First-principles data

Q: What does DFT-HSE06 give for O6 Ru1 Sr2 Ti1 (I4/m, no. 87) (under 5 GPa pressure)?
A: The largest atomic spin magnetic moment is 1.487 μ_B.

Task: estimate the r2SCAN+rVV10 result for Mn1 Ni1 Pd1 S6 (P312, no. 149) (remark: not the ground state).
Answer: largest atomic spin magnetic moment 3.006 μ_B

Q: What does vdW-DF-cx give for Ba1 Ni1 O4 Sr2 (C2/c, no. 15)?
A: The largest atomic spin magnetic moment is 1.232 μ_B.

Task: estimate the DFT-HSE06 result for La2Co2O3S2 (I4/mmm) (remark: not the ground state).
Answer: largest atomic spin magnetic moment 2.606 μ_B

Q: What does DFT-HSE06 give for LiRuF6 (P312) (+2% biaxial strain in the (11-20) plane)?
A: The largest atomic spin magnetic moment is 1.894 μ_B, the strain energy per atom is 1.748 meV atom⁻¹ and the direction-averaged in-plane stress σip (positive for tension) is 1.082 GPa.

Q: What does DFT-PBEsol give for Cd1 Cu3 O6 Zn2 (P3m1, no. 156) (remark: doubtful)?
A: The largest atomic spin magnetic moment is 0.164 μ_B.

Q: What does r2SCAN-L give for Ca2 Fe1 O3 (Immm, no. 71) (remark: doubtful)?
A: The largest atomic spin magnetic moment is 2.398 μ_B.

Q: What does SCAN+rVV10 give for ilmenite nickel titanium trioxide (R-3, no. 148) (-1.5% strain applied along the [0001] axis) (remark: not the ground state)?
A: The largest atomic spin magnetic moment is 1.661 μ_B.
In the lab, unstrained NiTiO3 (ilmenite, R-3) shows an ordered moment of 2.25 μB (for Ni).

Task: estimate the DFT-HSE06 result for TiMn2S6 (P-3m1).
Answer: largest atomic spin magnetic moment 3.418 μ_B

Q: What does DFT-r2SCAN give for Ba1 Cr1 O6 Sr1 Ta1 (F-43m, no. 216) (under 8 GPa pressure) (remark: not the ground state)?
A: The largest atomic spin magnetic moment is 2.477 μ_B.

Task: estimate the DFT-HSE06 result for Cr1 Ga1 S3 (Cmc21, no. 36).
Answer: largest atomic spin magnetic moment 2.976 μ_B

Task: estimate the TM result for Cu1 F6 Li1 Sr1 (P312, no. 149).
Answer: largest atomic spin magnetic moment 1.142 μ_B